| Crystal | Symmetry | Case | Functional | Remark | Result |
|---|---|---|---|---|---|
| WRh5 | Amm2 | neutral Rh vacancy (site 5 of 5), 36-atom cell | DFT (r2SCAN) | - | density of states within about 0.4 eV of the Fermi level 1.032 states/eV per atom |
| MnZrP | Pnma | - | DFT (r2SCAN) | - | density of states within about 0.4 eV of the Fermi level 0.411 states/eV per atom; spin polarisation near the Fermi level -7.69 %; largest spin moment on one atom 2.634 μB |
| Pd$_4$CaSr$_2$Sb$_3$ | C222 | - | vdW-DF2 | - | density of states within about 0.4 eV of the Fermi level 0.461 states/eV per atom |
| YbB$_2$ | P6/mmm | neutral He$_{\mathrm{i}}$ center, 54 atoms per supercell | DFT (r2SCAN) | doubtful: the average over energy may be far from the value at the Fermi level itself, and can even change the other way | density of states within about 0.4 eV of the Fermi level 2.887 states/eV per atom |
| MoW$_2$TaAs$_6$ | Cm | - | DFT (r2SCAN) | - | density of states within about 0.4 eV of the Fermi level 0.388 states/eV per atom |
| BiCuSr | P4/nmm | - | PBEsol+D3 | - | density of states within about 0.4 eV of the Fermi level 0.179 states/eV per atom |
| Zn3Ga2Ge3N8 | Cmm2 | Pb substituting for Ga (site 1 of 2), 1 in 4 | SG4 | - | density of states within about 0.4 eV of the Fermi level 0.092 states/eV per atom |
| B20 TcSi | - | neutral V$_{\mathrm{Tc}}$ center, 32 atoms per supercell | DFT (r2SCAN) | - | density of states within about 0.4 eV of the Fermi level 0.657 states/eV per atom |
| Ga$_2$ZrMg | P4/mmm | neutral N$_{\mathrm{i}}$ center, 32 atoms per supercell | hybrid DFT (HSE06) | - | density of states within about 0.4 eV of the Fermi level 0.281 states/eV per atom |
| In$_2$AgAu$_9$ | P4/mmm | neutral V$_{\mathrm{Au}}$ center (site 4 of 4), 24 atoms per supercell | r2SCAN+SOC | - | density of states within about 0.4 eV of the Fermi level 0.313 states/eV per atom |
| Ir$_6$Hf$_5$Mg | C2/m | Pt$_{\mathrm{Ir}}$ center (next to 6 Hf, 4 Ir and 2 Mg), site fraction 1/12 | DFT (PBEsol) | - | density of states within about 0.4 eV of the Fermi level 0.575 states/eV per atom |
| Ga$_7$AuLa$_2$ | P$\bar{4}$m2 | Ag$_{\mathrm{Au}}$ center, site fraction 1/4 | DFT (PBEsol) | - | density of states within about 0.4 eV of the Fermi level 0.316 states/eV per atom |
| CuAgSr$_6$ | P$\bar{3}$1c | - | hybrid DFT (HSE06) | - | density of states within about 0.4 eV of the Fermi level 0.778 states/eV per atom |
| ZnPt$_2$MgSr | I$\bar{4}$m2 | Ca$_{\mathrm{Sr}}$ center, site fraction 1/5 | r2SCAN+SOC | - | density of states within about 0.4 eV of the Fermi level 0.339 states/eV per atom |
| CuAg$_6$ | I4/mmm | - | DFT (LDA) | - | density of states within about 0.4 eV of the Fermi level 0.274 states/eV per atom |
| TbCu4In | F-43m | - | EV93 | - | density of states within about 0.4 eV of the Fermi level 0.779 states/eV per atom; spin polarisation near the Fermi level -73.73 %; largest spin moment on one atom 5.745 μB |
| In$_2$Hf$_6$N | P$\bar{3}$m1 | - | DFT (r2SCAN) | - | density of states within about 0.4 eV of the Fermi level 0.771 states/eV per atom |
| WAs2 | C2/m | neutral As-on-W antisite, 36-atom cell | hybrid DFT (HSE06) | - | density of states within about 0.4 eV of the Fermi level 0.280 states/eV per atom |
| Al$_3$Ga$_2$Sr$_2$Ba | P6$_3$/mmc | Tl$_{\mathrm{Ga}}$ center, site fraction 1/8 | HSE03 | - | density of states within about 0.4 eV of the Fermi level 0.349 states/eV per atom |
| Cr$_3$TlSe$_5$ | P$\bar{1}$ | Mn$_{\mathrm{Cr}}$ center (site 3 of 4), site fraction 1/12 | hybrid DFT (HSE06) | - | density of states within about 0.4 eV of the Fermi level 0.113 states/eV per atom; spin polarisation near the Fermi level 88.36 %; net spin moment of the cell 37 μB; largest spin moment on one atom 4.278 μB |
| Ga$_2$NiSc$_6$ | P$\bar{6}$2m | neutral V$_{\mathrm{Sc}}$ center (13-fold site), 27 atoms per supercell | hybrid DFT (HSE06) | - | density of states within about 0.4 eV of the Fermi level 0.626 states/eV per atom; spin polarisation near the Fermi level 27.36 %; largest spin moment on one atom 0.363 μB |
| LaBa$_3$S$_4$ | P2/c | - | DFT (r2SCAN) | - | density of states within about 0.4 eV of the Fermi level 0.305 states/eV per atom |
| Zr2AgIn | P4/mmm | neutral O interstitial, 32-atom cell | HSEsol | - | density of states within about 0.4 eV of the Fermi level 0.612 states/eV per atom |
| TiHfN | P3m1 | S$_{\mathrm{N}}$ center, site fraction 1/9 | AM05 | - | density of states within about 0.4 eV of the Fermi level 0.715 states/eV per atom |